{"formula": "dissociative attachment of a free electron to TaHF (gas phase, products TaH⁻ and F)", "xc": "r2SCAN-D4//ωB97X-D3(BJ)", "remark": "not checked against measurements; a ground state's spin is unsure", "E_th (thermochemical, 0 K) [eV]": 5.75}
{"formula": "dissociative electron attachment to gas-phase SnCl3(NC4H8) forming NC4H8⁻ and SnCl3", "case": "ligand: pyrrolidino", "xc": "B2GP-PLYP-D3(BJ)//ωB97X-D3(BJ)", "remark": "not checked against measurements", "E_th (thermochemical, 0 K) [eV]": 2.02}
{"formula": "gas-phase dissociative ionization e⁻ + tBuOH → tBu⁺ + OH + 2 e⁻", "case": "parent molecule: tert-butanol", "xc": "PBE0-D3(BJ)//ωB97X-D3(BJ)", "E_th (thermochemical, 0 K) [eV]": 10.57}
{"formula": "gas-phase DEA channel CHF2OCH3 + e⁻ → CH3OCHF⁻ (rearranged) + F", "case": "parent molecule: difluoromethyl methyl ether", "xc": "PBE0-D3(BJ)//ωB97X-D3(BJ)", "remark": "not checked against measurements", "E_th (thermochemical, 0 K) [eV]": 2.32}
{"formula": "gas-phase dissociative electron attachment e⁻ + YCp3 → YCp2 + Cp⁻", "xc": "ωB97M-V//ωB97X-D3(BJ)", "remark": "not checked against measurements", "E_th (thermochemical, 0 K) [eV]": 2.39}
{"formula": "gas-phase dissociative electron attachment e⁻ + Ru(MeCp)(NH2) → Ru(MeCp) + NH2⁻", "xc": "r2SCAN-D4//ωB97X-D3(BJ)", "remark": "not checked against measurements", "E_th (thermochemical, 0 K) [eV]": 3.48}
{"formula": "the gas-phase dissociative electron attachment e⁻ + SiF2(NHMe) → SiF2⁻ + NHMe", "xc": "r2SCAN-D4//ωB97X-D3(BJ)", "remark": "not checked against measurements", "E_th (thermochemical, 0 K) [eV]": 1.92}
{"formula": "gas-phase dissociative ionization e⁻ + Ru(chd)(CO)2 → Ru(chd)(CO)⁺ + CO + 2 e⁻", "case": "chd: 1,3-cyclohexadiene", "xc": "r2SCAN-D4//ωB97X-D3(BJ)", "remark": "not checked against measurements", "E_th (thermochemical, 0 K) [eV]": 8.92}
{"formula": "dissociative attachment of a free electron to TiH2F (gas phase, products TiH2⁻ and F)", "xc": "PBE0-D3(BJ)//ωB97X-D3(BJ)", "remark": "not checked against measurements; a ground state's spin is unsure", "E_th (thermochemical, 0 K) [eV]": 5.51}
{"formula": "the gas-phase dissociative electron attachment e⁻ + SiMe3I → SiMe2I⁻ + CH3", "xc": "CCSD(T)//ωB97X-D3(BJ)", "remark": "not checked against measurements", "E_th (thermochemical, 0 K) [eV]": 2.01}
{"formula": "the gas-phase ion-pair formation e⁻ + PEt3 → PEt2⁻ + C2H5⁺ + e⁻", "xc": "PBE0-D3(BJ)//ωB97X-D3(BJ)", "remark": "not checked against measurements", "E_th (thermochemical, 0 K) [eV]": 10.39}
{"formula": "dissociative ionization of gaseous AlOCl2 into AlCl2 + O⁺ + 2 e⁻ by electron impact", "xc": "ωB97M-V//ωB97X-D3(BJ)", "remark": "not checked against measurements; unsure, as CCSD(T) disagrees", "E_th (thermochemical, 0 K) [eV]": 18.43}
{"formula": "the gas-phase dissociative electron attachment e⁻ + Sc(OMe)3 → Sc(OMe)2 + OCH3⁻", "xc": "B2GP-PLYP-D3(BJ)//ωB97X-D3(BJ)", "remark": "not checked against measurements", "E_th (thermochemical, 0 K) [eV]": 3.42}
{"formula": "reaction SiCl(NH2)(g) + e⁻ → SiCl(g) + NH2⁺(g) + 2e⁻", "xc": "B2GP-PLYP-D3(BJ)//ωB97X-D3(BJ)", "remark": "not checked against measurements", "E_th (thermochemical, 0 K) [eV]": 15.54}
{"formula": "the gas-phase dissociative electron attachment e⁻ + GaMe2(Me-amd) → GaMe(Me-amd)⁻ + CH3", "case": "Me-amd: N,N'-dimethylacetamidinato", "xc": "ωB97M-V//ωB97X-D3(BJ)", "remark": "not checked against measurements", "E_th (thermochemical, 0 K) [eV]": 2.49}
{"formula": "dissociative attachment of a free electron to ClO3 (gas phase, products ClO2⁻ and O)", "xc": "r2SCAN-D4//ωB97X-D3(BJ)", "remark": "not checked against measurements", "E_th (thermochemical, 0 K) [eV]": 0.01}
{"formula": "the gas-phase ion-pair formation e⁻ + iPrNH2 → CH3CH(CH2)NH2⁺ (rearranged) + H⁻ + e⁻", "case": "parent molecule: isopropylamine", "xc": "PBE0-D3(BJ)//ωB97X-D3(BJ)", "remark": "not checked against measurements", "E_th (thermochemical, 0 K) [eV]": 8.35}
{"formula": "gas-phase dissociative ionization e⁻ + GaCl(NEtMe) → GaCl + NEtMe⁺ (rearranged) + 2 e⁻", "xc": "ωB97M-V//ωB97X-D3(BJ)", "remark": "not checked against measurements", "E_th (thermochemical, 0 K) [eV]": 5.92}
{"formula": "gas-phase dissociative electron attachment e⁻ + HfCp2(OH)2 → HfCp2(OH) + OH⁻", "xc": "ωB97M-V//ωB97X-D3(BJ)", "remark": "not checked against measurements", "E_th (thermochemical, 0 K) [eV]": 3.15}
{"formula": "neutral loss of CF3 on electron ionization of gaseous PH2(CF3) (products: PH2⁺ + CF3 + 2 e⁻)", "xc": "r2SCAN-D4//ωB97X-D3(BJ)", "remark": "not checked against measurements", "E_th (thermochemical, 0 K) [eV]": 12.97}
{"formula": "the gas-phase dissociative ionization e⁻ + EtSH → CH2CH2SH + H⁺ + 2 e⁻", "case": "parent molecule: ethanethiol", "xc": "B2GP-PLYP-D3(BJ)//ωB97X-D3(BJ)", "remark": "not checked against measurements", "E_th (thermochemical, 0 K) [eV]": 17.75}
{"formula": "formation of the OH⁺ fragment ion via e⁻ + Mo(OH) → Mo + OH⁺ + 2e⁻ in the gas phase", "xc": "ωB97M-V//ωB97X-D3(BJ)", "remark": "not checked against measurements", "E_th (thermochemical, 0 K) [eV]": 16.59}
{"formula": "gas-phase ion-pair formation e⁻ + Ir(EtCp)(C2H4) → Ir(C2H4)⁺ + EtCp⁻ + e⁻", "xc": "ωB97M-V//ωB97X-D3(BJ)", "remark": "not checked against measurements", "E_th (thermochemical, 0 K) [eV]": 9.73}
{"formula": "gas-phase ion-pair formation e⁻ + Si(iPr)4 → Si(iPr)3⁺ + iPr⁻ + e⁻", "xc": "r2SCAN-D4//ωB97X-D3(BJ)", "remark": "not checked against measurements", "E_th (thermochemical, 0 K) [eV]": 9.44}